gas-phase ion-pair formation e⁻ + SeCl(SMe) → SeCl⁻ + SMe⁺ + e⁻ by CCSD(T)//ωB97X-D3(BJ) (remark: not checked against measurements) -> thermodynamic threshold energy at 0 K 9.20 eV
gas-phase DEA reaction RuBr4 + e⁻ → RuBr3⁻ + Br by CCSD(T)//ωB97X-D3(BJ) (remark: not checked against measurements; a large triples correction) -> thermodynamic threshold energy at 0 K -1.82 eV
the gas-phase dissociative ionization e⁻ + CH3CHFCH3 → CH3CFCH3 + H⁺ + 2 e⁻, parent molecule: 2-fluoropropane by r2SCAN-D4//ωB97X-D3(BJ) -> thermodynamic threshold energy at 0 K 17.47 eV
gas-phase dissociative ionization e⁻ + SrCp2 → SrCp + Cp⁺ + 2 e⁻ by B2GP-PLYP-D3(BJ)//ωB97X-D3(BJ) (remark: not checked against measurements) -> thermodynamic threshold energy at 0 K 12.11 eV